Computed values

PBEsol+D3(BJ)-ATM gives the (100) facet of Np2Rh2In (P4/mbm) (11.2 Å film) a magnetic moment per atom of 1.40 μB/atom.

PBEsol+DMFT predicts that Pt substituting for Al in Heusler MnFe2Al (Fm-3m) (12.5% Pt) (remark: not the ground state) has a largest paramagnetic-state d-shell local moment at long times of 2.431 μ_B and a largest instantaneous d-shell magnetic moment of 2.865 μ_B.

DFT (LDA) predicts that neutral Vac_In (site 1 of 2) in CaIn2PbBr6 (R3) (30-atom cell, from the pure elements) (remark: doubtful: it includes the strain energy of another functional's geometry) has a formation energy of 1.56 eV.

vdW-DF2 gives Rb2GeClBr3 (Immm) a volume of 37.7 Å3/atom.

DFT-r2SCAN gives neutral Vac_Ca in CaYAuAg (F-43m) (32-atom cell) a mean density of states in a window of roughly ±0.4 eV centred on E_F of 0.664 states/eV per atom.

DFT-HSE06 predicts that Pt has a mean density of states in a window of roughly ±0.2 eV centred on E_F of 1.425 states/eV per atom and an average Fermi velocity of 5.041 10⁵ m/s.

r2SCAN+D3(BJ) gives Hf3TiS2Se6 (C2) a ΔE_f of -1.56 eV/atom.

DFT-HSE06 predicts that Hg2MgZn3SSe5 (Cm) has a mean Zn–neighbor distance (4 nearest neighbors) of 2.482 angstrom and a mean Mg–neighbor distance (4 nearest neighbors) of 2.532 angstrom.

HISS predicts that Ge_P (site 1 of 2) in BaCoP2O7 (P-1) (1 in 12) (remark: doubtful) has a calculated largest E_g near the Fermi energy of 2.729 eV.

DFT-r2SCAN predicts that a (001)-oriented film of Y2GeSb (about 8 Å thick (on the ordered crystal's own axes), with La for the outermost Y) has a workfunction of 3.19 eV.

DFT-HSE06 gives the (10-11) facet of HfCu2 (P6/mmm) (20.1 Å film) a workfunction of 4.09 eV.

rVV10 predicts that neutral Vac_I in paraelectric SbSI (24-atom cell, from the pure elements) has a formation energy of 2.29 eV.

DFT-r2SCAN predicts that Na_Li (site 2 of 2) in Li2LaYTe4 (P2/m) (1 in 8) has a substitution energy E_sub of -0.07 eV.

SevenNet-0 (machine-learned potential) gives MgLa2Y (P4mm) a bulk modulus of 32 GPa.

HSE12 gives Nb3CN2 (R32) a mean density of states in a window of roughly ±0.4 eV centred on E_F of 0.272 states/eV per atom.

DFT-PBEsol predicts that Ba4GaFeSe2 (Pm) has a calculated energy gap of 0.00 eV.

SCAN+rVV10 gives Nb2Rh (I4/mcm) (remark: doubtful: it includes the strain energy of another functional's geometry) a ΔE_f of -0.35 eV/atom.

DFT-r2SCAN predicts that S_As (site 4 of 4) in Al2PAs (P1) (1 in 8) has a substitution energy E_sub of 0.43 eV.

DFT-PBEsol predicts that the (100) facet of In2Se5 (I4/m) (10.9 Å film) has a γ_surf of 0.24 J m-2.

r2SCAN+D3(BJ) gives BaMo3Te3 (P63/m) a ΔE_f of -0.72 eV/atom.

DFT (LDA) predicts that Br_S in HfSTe (P21/m) (1 in 8) (remark: doubtful: it includes the strain energy of another functional's geometry) has a substitution energy E_sub of 0.20 eV.

DFT (LDA) predicts that a neutral Si vacancy (site 8 of 8) in SiGe (R3m) (48-atom cell, Si-rich) (remark: doubtful: it includes the strain energy of another functional's geometry) has a formation energy of 2.54 eV.

PET-OMat-S (machine-learned potential) gives neutral Vac_Al (site 2 of 3) in HfRh6Al5 (C2/m) (36-atom cell, from the pure elements) a formation energy of 2.24 eV.

r2SCAN+D3(BJ) predicts that P_S (site 2 of 2) in SeS (P212121) (1 in 16) has a lattice constant a of 6.789 angstrom, a lattice parameter b of 7.354 angstrom, a lattice constant c of 8.459 angstrom, a doped-site bond distance d_avg, averaged over the 2 nearest neighbours of 2.300 angstrom and a relative change in volume per atom of -0.175 %.

DFT-PBEsol predicts that neutral La_Ga (12-fold site) in Mg2La3Ga9 (C2/m) (28-atom cell) has a mean density of states in a window of roughly ±0.4 eV centred on E_F of 0.450 states/eV per atom.

DFT-PBEsol gives a (110)-oriented film of CaSc4Pd5 (about 9 Å thick (on the ordered crystal's own axes), with Sr for the outermost Ca) a workfunction of 3.29 eV.

DFT-PBEsol gives Ca2Ru2O7 (I41/amd) a lattice constant a of 7.163 angstrom and a lattice constant c of 10.13 angstrom.

DFT (LDA) predicts that MoCrAs3P (Cm) (remark: doubtful: it includes the strain energy of another functional's geometry) has a ΔE_f of -0.31 eV/atom.

AM05 predicts that the (100) facet of Rb2PdH4 (I4/mmm) (6.0 Å film) (remark: doubtful: it includes the strain energy of another functional's geometry) has a γ_surf of 0.20 J m-2.

DFT-PBEsol gives the (11-20) facet of IrCu3 (R-3m) (3.9 Å film) a γ_surf of 2.34 J m-2.

OFR2 predicts that Ga substituting for Mg in MgCu2SiS4 (Pmn21) (1 in 4) has a total magnetization of the cell of 1 μ_B and a maximum local spin moment of 0.264 μ_B.

DFT-r2SCAN gives the (001) facet of YNiAl3 (Pnma) (5.3 Å film) a workfunction of 3.09 eV.